| formula | space group | case | measured | functional | remark | result |
|---|---|---|---|---|---|---|
| orthorhombic SnSiO4 | C222_1, orthorhombic | +2% biaxial strain in the (001) plane | - | GGA-PBEsol | - | cell length a 7.335 Å; cell length b 7.358 Å; unit cell dimension c 7.423 Å; ρ 3.495 g/cm^3; nearest-neighbor distance averaged over all atoms 1.692 Å; shortest bond length from O to its first coordination sphere 1.643 Å |
| rhombohedral CsGeCl3 | R3m, rhombohedral | +1.5% biaxial strain in the (0001) plane, other dimensions held | - | WC | - | strain energy 0.246 meV/atom; average in-plane stress (tensile positive) 0.424 GPa |
| NiSi | Fm-3m | - | NiSi (Pnma): formation enthalpy = -21.41 kcal/mol (298 K) | GGA-PBEsol | - | E_form -0.02 eV per atom |
| cubic Si4C3Ge | P-43m, cubic | - | - | LDA | - | E_form 0.21 eV per atom |
| hexagonal WMoSe4 | P-6m2, hexagonal | +1.2% biaxial strain in the (0001) plane | - | PBE+D3(BJ) | - | strain component in the direction normal to (0001) -0.462 % |
| ZnGeCS | Pmm2 | - | - | GGA-PBE | - | calculated minimum direct band gap 0.668 eV |
| rhombohedral YInN2 | R-3m, rhombohedral | - | - | SCAN | - | mean atomic volume 13.6 A^3/atom |
| zinc-blende SnC | - | - | - | LDA | doubtful: the pseudopotential, basis or grid may have caused an error | calculated minimum direct band gap 2.283 eV |
| tetragonal Hf3ZrO8 | P-4m2, tetragonal | -3% biaxial strain in the (001) plane | - | GGA-PBE | - | calculated energy gap 4.51 eV |
| CdSnO3 | R3m | - | - | MACE-MPA-0 (machine-learned potential) | without LO-TO splitting | highest optical phonon frequency at Γ 524 cm⁻¹ |
| Ti3SeS5 | - | two-dimensional crystal | - | MS2 | - | valence band maximum below the vacuum level 5.64 eV |
| monoclinic Zn3As2S2Cl8 | C2/m, monoclinic | - | - | GGA-PBEsol | - | hole effective mass mh* harmonically averaged over directions 2.124 mₑ |
| ScGaGeSiO7 | P1 | -1% biaxial strain in the (001) plane | - | r²SCAN | - | me* 0.48 mₑ |
| rhombohedral SnSiGe2 | R3m, rhombohedral | +2.4% biaxial strain in the (0001) plane, other dimensions held | - | GGA-PBE | - | density of states within about 0.2 eV of the Fermi energy 0.067 states/eV per atom; strain energy 11.72 meV/atom; average in-plane stress (tensile positive) 2.991 GPa |
| rhombohedral InGaSe2 | R3m, rhombohedral | - | - | vdW-DF-cx | - | elastic constant C13 14.11 GPa; elastic constant C33 37.49 GPa; elastic constant C44 11.24 GPa |
| InS | - | two-dimensional crystal | - | LDA | - | valence band maximum below the vacuum level 6.60 eV |
| tetragonal SiGe | I-4m2, tetragonal | - | - | GFN1-xTB (tight binding) | - | mean atomic volume 23.1 A^3/atom |
| hexagonal YCrGe3 | P6_3/mmc, hexagonal | - | - | GGA-PBEsol | without LO-TO splitting | highest optical phonon frequency at Γ 342 cm⁻¹ |
| Al2NP | P-4m2 | +2.4% biaxial strain in the (110) plane | - | GGA-PBE | - | lowest Γ-point phonon frequency excluding acoustic modes (imaginary reported as negative) 202.7 cm⁻¹ |
| orthorhombic BaSrZr2O6 | Pmm2, orthorhombic | -1% uniaxial strain along [100] | - | GGA-PBEsol | doubtful | hole effective mass mh* harmonically averaged over directions 1.431 mₑ |
| monoclinic In2Ge2O7 | - | +2% uniaxial strain along [010], other dimensions held | unstrained In2Ge2O7 (C2/m): band gap = 4.43 eV | rev-vdW-DF2 | - | calculated energy gap 1.78 eV |
| hexagonal CuIn2GeO6 | P-6m2, hexagonal | - | - | MACE-MPA-0 (machine-learned potential) | - | lowest Γ-point phonon frequency excluding acoustic modes (imaginary reported as negative) 68.79 cm⁻¹ |
| monoclinic Cd5Hg3Te8 | Pm, monoclinic | Pm order with 33% unlike pairs | - | r²SCAN | - | E_form -0.42 eV per atom |
| monoclinic Mn3GeO4 | Cm, monoclinic | +1% uniaxial strain along [010] | - | rev-vdW-DF2 | - | magnetic moment per atom 1.67 μ_B/atom |